DFT results

## hexagonal GaN, Ptᵢ, charge +3, spin 1/2, about C1 symmetry, nucleus: Ga with 4 N at 1.93 to 1.98 Å, 4.32 Å from the atom with the most spin
PBEsol on HSE06 geometries results
remark: this charge is never the stable one; the isotropic part lacks core polarization
isotropic ⁶⁹Ga hyperfine coupling a: 109 MHz
axial ⁶⁹Ga hyperfine coupling b (A∥ = a + 2b): 16.3 MHz

## zinc-blende GaAs (F-43m), Ir on Ga's site, charge +1, spin 1/2, about C3v symmetry, nucleus: Ga with 4 As at 2.45 to 2.46 Å, 8.07 Å from the atom with the most spin, mean of 3 alike
PBEsol on HSE06 geometries results
remark: sensitive to the k-mesh; rough, as it's sensitive to the k-mesh; the isotropic part lacks core polarization
isotropic ⁶⁹Ga hyperfine coupling a: 34.4 MHz
axial ⁶⁹Ga hyperfine coupling b (A∥ = a + 2b): 0.97 MHz

## β-Ga2O3 (C2/m), Sr on Ga's site, charge +1, spin 1, on the Ga site with 6 O at a mean 2.00 Å, about Cs symmetry, nucleus: Ga with 4 O at 1.82 to 1.87 Å, 2.9 Å from the atom with the most spin, mean of 2 alike
r2SCAN on HSE06 geometries results
remark: a lower, rearranged state exists; the isotropic part lacks core polarization; in a test radical the isotropic part was over 25% off the all-electron value
isotropic ⁶⁹Ga hyperfine coupling a: -20.9 MHz
axial ⁶⁹Ga hyperfine coupling b (A∥ = a + 2b): -0.45 MHz

## zinc blende GaP, (Si_Ga–Hᵢ) defect complex, charge +1, spin 1/2, about C3v symmetry, nucleus: Ga with 4 P at 2.35 to 2.36 Å, 5.68 Å from the atom with the most spin, mean of 3 alike
DFT-HSE06 results
remark: this charge is never the stable one; the isotropic part lacks core polarization
isotropic ⁶⁹Ga hyperfine coupling a: 30.9 MHz
axial ⁶⁹Ga hyperfine coupling b (A∥ = a + 2b): 2.21 MHz